Computed values

Ti2Ru2IrRhAl2 (I4mm); PET-MAD-S 1.6 (machine-learned potential); volume: 14.1 Å³ per atom